WSeTe (P-6m2), Ta substituting for W (next to 6 Te), 25% Ta substitution by rev-vdW-DF2 (remark: doubtful: the moment doesn't fit the electron count, so bands are partly filled on this k-mesh) -> net spin moment of the cell 0.755 μB, largest spin moment on one atom 0.263 μB
Ge3Si3N8 (Pm), neutral vacancy on the Si sublattice (site 2 of 3), 28-atom supercell, elemental reference states by DFT (PBE) -> formation energy 11.06 eV
Li8Ag4BiSb3 (P-43m) by AM05 (remark: doubtful: it includes the strain energy of another functional's geometry) -> energy of mixing from Li2AgBi and Li2AgSb in the F-43m structure 1.571 meV/atom
alpha-cristobalite AlPO4 by DFT (PBEsol) -> shear modulus (Hill average) 28.48 GPa, Young's modulus (Hill average) 46.56 GPa, Poisson's ratio (Hill average) -0.183, longitudinal speed of sound in a polycrystal 4.717 km/s, transverse speed of sound in a polycrystal 3.583 km/s, elastic Debye temperature 461.3 K; vs measured: AlPO4 (berlinite, P3121): shear modulus = 33 GPa (single crystal, 298 K, isotropic average); AlPO4 (α-quartz type, P3121): Poisson's ratio = 0.09 (298 K, Hill average from single-crystal constants, ultrasonic pulse), longitudinal speed of sound = 5.29 km/s (298 K, Hill average from single-crystal constants, ultrasonic pulse), transverse speed of sound = 3.55 km/s (298 K, Hill average from single-crystal constants, ultrasonic pulse), Debye temperature = 492.5 K (298 K, from elastic constants, ultrasonic pulse)